Computed values

crystal, symmetry, system, method, result
SrAu2Te2, I4/mmm, -, DFT-PBEsol, electronic DOS in a window of about ±0.2 eV centered on the Fermi energy 0.172 states/eV per atom; arithmetic mean of the Voigt and Reuss shear moduli 14.57 GPa; Young's modulus (Voigt–Reuss–Hill average) 40.36 GPa; elastic stiffness constant C11 89.58 GPa; elastic stiffness constant C12 33.64 GPa; elastic stiffness constant C13 46.41 GPa
GeSi₇, "Cm, No. 8", (001)-plane biaxial strain: -0.8%, evGW0@r2SCAN, calculated minimum vertical band gap 1.536 eV
delta′-dititanium nitride, -, -, TM, calculated energy gap 0.00 eV
Hg₅SSeTe₃, "R3m, No. 160", -2% [0001] uniaxial strain, SOGGA, energy difference ΔE with respect to the unstrained lattice 2.216 meV/atom; applied uniaxial stress (σ > 0 for tension) -1.109 GPa